Simulation summary

| Compound | Space group | Theory | Remark | Total magnetic moment per atom [Bohr magnetons per atom] |
|---|---|---|---|---|
| CrCoIrPdPtZn₃ | No. 99 | r2SCAN | - | 0.34 |
| AgCo₂InTe₆ | No. 1 | r2SCAN+rVV10 | the magnetic order is undecided | 0.20 |